Within r2SCAN meta-GGA, a Si<sub>In</sub>-Zn<sub>In</sub> pair in bixbyite indium oxide (q = 0, 6-fold coordinated In site, host In–O bond lengths 2.13–2.23 Å) (remark: such values missed their lab check, which had only other elements) is found to have an initial-state In 3d binding-energy shift from the perfect crystal (one atom 3.8 Å from the defect's centre) of -0.02 eV, an initial-state In 3d binding-energy shift from the perfect crystal (one atom 4.4 Å from the defect's centre) of -0.11 eV, an initial-state In 3d binding-energy shift from the perfect crystal (one atom 4.6 Å from the defect's centre) of -0.23 eV and an initial-state In 3d binding-energy shift from the perfect crystal (one atom 5.7 Å from the defect's centre) of 0.36 eV.